Computed values

According to PBEsol+DMFT, Li2MnScSe4 (P2/m, #10) has a maximum dynamically screened moment of a d shell in the paramagnetic state of 3.916 μ_B and a maximum equal-time d-shell moment of 4.041 μ_B.
At the RS-DDH level, As substituting for P in HfP2S6 (Fdd2) (1 in 8) shows a calculated width of the largest electronic gap close to E_F of 3.582 eV and a calculated ε(lowest unoccupied) − ε(highest occupied) of 3.582 eV.
According to hybrid DFT (HSE06), Al6Cd4O12S (I-43m, #217) has a calculated width of the largest electronic gap close to E_F of 4.356 eV and a calculated ε(lowest unoccupied) − ε(highest occupied) of 4.356 eV.
According to hybrid DFT (HSE06), F6Li2Sn (P42/mnm, #136) has a unit-cell parameter a of 4.732 Å, a c of 9.199 Å, a mass per unit volume of 3.976 g/cm3, an average nearest-neighbor distance of 1.984 Å and a shortest nearest-neighbor distance of 1.975 Å.
According to DFT (PBEsol), BeHg3Te3S (R3m) has a longitudinal sound velocity v_l (polycrystalline) of 3.014 km/s, a transverse acoustic velocity v_T in polycrystalline form of 1.446 km/s and a Debye temperature from elastic constants of 158.4 K.
According to DFT (r2SCAN), Mg substituting for In (next to 4 In and 8 Zr) in Zr5In3 (Cmmm) (8.33% Mg) has a unit-cell parameter a of 8.954 Å, a b-axis length of 8.884 Å, a c of 4.473 Å, an average bond length at the dopant site (12 nearest neighbors) of 3.180 Å and a lattice volume change on a per-atom basis of -0.122 %.
According to hybrid DFT (HSE06), a neutral Ag vacancy (site 1 of 2) in LiAg3I4 (I-42m) (32-atom cell) has a calculated width of the largest electronic gap close to E_F of 3.161 eV and a calculated ε(lowest unoccupied) − ε(highest occupied) of 0.000 eV.
At the DFT (r2SCAN) level, Cr2FeGaN (P4/mmm) shows a maximum site-projected spin moment of 2.331 μ_B.
According to hybrid DFT (HSE06), PbSe2 (110) (Pa-3, #205) (d_slab = 5.1 Å) (remark: doubtful: it includes the strain energy of another functional's geometry) has a specific surface energy of 0.19 J m⁻².
At the HSE06+D3(BJ) level, a neutral Se vacancy (VSe) (3-fold site) in Se3Sn2 (R-3m, #166) (35-atom supercell) shows an electronic density of states near the Fermi level (within about 0.4 eV) of 0.279 states/eV per atom.
According to r2SCAN+D3(BJ), BiIn3Sb2Te9 (Cm, #8) has a unit-cell parameter a of 20.72 Å, a b-axis length of 4.280 Å, a c of 14.08 Å, a mass per unit volume of 6.628 g/cm3, an average nearest-neighbor distance of 2.954 Å and a conventional-cell β of 128.7 °.
At the DFT (r2SCAN) level, Al2N8Zn3Zr3 (Cm, #8) shows a unit-cell parameter a of 11.37 Å, a b-axis length of 6.853 Å and a c of 5.278 Å.
At the DFT (r2SCAN) level, LaPd3RhHg (R3m) shows a calculated E_gap of 0.00 eV.
At the PBEsol+DMFT level, MoSiZr (001) (Pnma, #62) (d_slab = 4.1 Å) shows a maximum dynamically screened moment of a d shell in the paramagnetic state of 0.216 μ_B, a maximum equal-time d-shell moment of 1.813 μ_B and a quasiparticle mass enhancement factor m*/m_b of 1.097.
At the HSE12s level, Ir2O6Y (P-31m, #162) (remark: not the ground state) shows a calculated E_gap of 0.21 eV.
At the PET-OMat-S (machine-learned potential) level, a neutral Au vacancy (VAu) (site 1 of 3) in Au3InNi3Sn5 (P3m1, #156) (36-atom cell, μ_i = μ_i(pure element)) shows a formation energy of 1.17 eV.
At the MGGAC level, a neutral Mg-on-In antisite in MgPd3In3 (R-3m) (28-atom cell) shows an electronic density of states near the Fermi level (within about 0.4 eV) of 0.375 states/eV per atom.
At the optPBE-vdW level, a sheet of GeInSbTe4 (R3m, #160) (N = 2 layers) shows an energy of cleavage of 0.34 J m⁻².
According to DFT (r2SCAN), C2Ge4SiSn (I-4, #82) has a calculated E_gap of 0.62 eV.
At the DFT (LDA) level, Br2Cl4Ti3 (P1, #1) (remark: doubtful: it includes the strain energy of another functional's geometry) shows a ΔH_mix relative to TiCl2 (R3m) and TiBr2 (R3m) of 2.873 meV/atom.
At the DFT (PBEsol) level, Ba2Al (C2/m) shows a volume of 45.4 Å³ per atom.
At the DFT (r2SCAN) level, In2SeTe (11-20) (R-3m, #166) (d_slab = 8.5 Å) shows a specific surface energy of 0.26 J m⁻².
At the N12 level, a neutral Ti antisite on the Pt site (TiPt) (site 2 of 5) in NbPt12Ti3 (P4/mmm, #123) (32-atom cell, μ_i = μ_i(pure element)) (remark: doubtful: it includes the strain energy of another functional's geometry) shows a formation energy of -0.73 eV.
According to TASK, Cl6IrMgRb (P312, #149) (remark: doubtful) has a m_h* (harmonic average over directions) of 4.226 mₑ.